Calculated properties

vdW-DF-C09 gives a neutral N monovacancy (V_N) (next to 2 Si and 1 Ti) in TiSiN2O in Cc (30-atom supercell, referenced to the pure elements) (remark: doubtful: it includes the strain energy of another functional's geometry) an E_f of 4.65 eV.

PBEsol gives a neutral Mg antisite on the Mn site (Mg_Mn) in MgMnO3 in R-3 (40-atom supercell, referenced to the pure elements) an E_f of 1.26 eV.

PBEsol gives a neutral Sb monovacancy (V_Sb) (site 1 of 2) in ordered GaAs0.5Sb0.5 in R3m (32-atom supercell, referenced to the pure elements) an E_f of 2.31 eV.

PBE+D3(BJ) predicts that a neutral S antisite on the Ge site (S_Ge) (next to 6 Se) in GeSSe in P-3m1 (54-atom supercell, referenced to the pure elements) has an E_f of 1.06 eV.

PBEsol predicts that a neutral Si monovacancy (V_Si) (site 1 of 4) in ordered W0.75Mo0.25Si2 in P2/m (24-atom supercell, referenced to the pure elements) has an E_f of 3.05 eV.

PET-MAD-S 1.6+D3(BJ) (machine-learned potential) predicts that a neutral Te antisite on the Se site (Te_Se) in WSeTe in P63mc (24-atom supercell, referenced to the pure elements) has an E_f of 0.78 eV.

PBEsol gives a neutral B interstitial in ZrCu5 in F-43m (24-atom cell, Zr-rich) an E_f of 1.27 eV.

PET-MAD-S 1.6 (machine-learned potential) predicts that a neutral Ge antisite on the Si site (Ge_Si) (site 4 of 7) in ordered Ge0.3Si0.7 in Cm (30-atom cell, Si-rich growth conditions) has an E_f of 0.00 eV.

PET-OMat-S (machine-learned potential) predicts that a neutral Cu antisite on the Au site (Cu_Au) in AuCuAl4 in I422 (24-atom supercell, referenced to the pure elements) has an E_f of 0.22 eV.

PBE gives a neutral interstitial H atom (H_i) in In3AlGa2P3As3 in P31m (36-atom supercell, referenced to the pure elements) (remark: doubtful) an E_f of 1.27 eV.

rev-vdW-DF2 predicts that the neutral C self-interstitial (C_i) in carbon in Fmmm (24-atom supercell, referenced to the pure elements) has an E_f of 7.17 eV.

r²SCAN+rVV10 gives a neutral Se-on-Ge antisite (site 3 of 4) in SnGe4SeTe4 in Cm (30-atom cell, from the pure elements) (remark: doubtful) an E_f of 0.97 eV.